First-principles data

(121)-oriented AlLa₃O₆ surface [Pnma, #62] by r2SCAN → surface energy γ 0.8 J m⁻²